Calculated properties

When O on P's site in zinc-blende InP (F-43m) (charge +1) is calculated with DFT-r2SCAN, the isotropic on-site force constant of O is 5.2 eV/Å².

When O replacing P (O_P) in zinc-blende GaP (F4̄3m, cubic) (in the q = -1 charge state) is calculated with DFT-r2SCAN, the isotropic on-site force constant of O is 2.7 eV/Å².

When interstitial O (Oᵢ) in cubic AlAs (uncharged) is calculated with DFT-PBEsol (remark: from a small supercell, whose images affect the defect strongly; rough, as an atom is too loosely held to be harmonic), the on-site force constant of O along the softest direction is 0.3 eV/Å², the on-site force constant of O along the intermediate principal axis is 3.6 eV/Å² and the largest eigenvalue of the on-site force-constant matrix of O is 43.0 eV/Å².

When O replacing C (O_C) in 4H-SiC (P6₃mc, hexagonal) (4H, C(h) site, q = +1, S = 1/2) is calculated with DFT-r2SCAN, the on-site force constant of O along the softest direction is 7.0 eV/Å², the on-site force constant of O along the intermediate principal axis is 13.2 eV/Å² and the largest eigenvalue of the on-site force-constant matrix of O is 14.1 eV/Å².

We ran DFT-PBEsol on interstitial O (Oᵢ) in beta-Si₃N₄ (in the q = -2 charge state) and found that its on-site force constant of O along the softest direction is 8.4 eV/Å², its on-site force constant of O along the intermediate principal axis is 18.4 eV/Å² and its largest eigenvalue of the on-site force-constant matrix of O is 22.4 eV/Å².